DFT results

Ni$_{2}$Co$_{2}$Ru$_{3}$ (010) [#8], film 5.1 angstroms in thickness
functional: r2SCAN
remark: doubtful
work function: 4.43 eV

Ca3Mg2Al7, (100) film, about 14 Å thick (on the ordered crystal's own axes), with Sn for the outermost Al
functional: LDA
remark: doubtful: a label or description may not fit the structure that was computed
work function: 3.64 eV

Sc5AsSe4 [Immm], (100) surface, 5.7 Å film
functional: r2SCAN
work function: 3.12 eV

CrB (100) [#63], film 4.3 angstroms in thickness
functional: PBEsol
work function: 4.60 eV
measured: CrB (Cmcm): work function 3.02 eV (extrapolated to 0 K from linear high-temperature dependence)

Ni$_{2}$ScB$_{2}$C (100) [#139], film 6.7 angstroms in thickness
functional: r2SCAN
work function: 4.38 eV

Pd3Au4Cu [C2/m], (010) surface, 8.0 Å film
functional: r2SCAN
work function: 5.25 eV

Ni$_{4}$Ir, thin (100)-oriented layer, t$_{film}$ ≈ 8 Å, surface ∥ parent {310}_cubic
functional: BEEF-vdW
work function: 5.04 eV

HfMgAs$_{2}$ (11$\bar{2}$0) [#166], film 5.7 angstroms in thickness
functional: PBEsol
work function: 4.37 eV

Th$_{2}$NSbO, thin (100)-oriented layer, ~10 Å thick, outermost Th replaced by Hf
functional: PBEsol
work function: 3.58 eV

BaPb3 [R-3m], (0001) surface, 5.7 Å film
functional: PBEsol
work function: 2.73 eV

Ga$_{2}$AgAu$_{4}$La (11$\bar{2}$0) [#166], film 6.7 angstroms in thickness
functional: r2SCAN+D4
work function: 4.15 eV

Se (111) [#221], film 16.1 angstroms in thickness
functional: vdW-DF3-opt1
work function: 5.26 eV
measured: Se (grey, P3121): work function 5.9 eV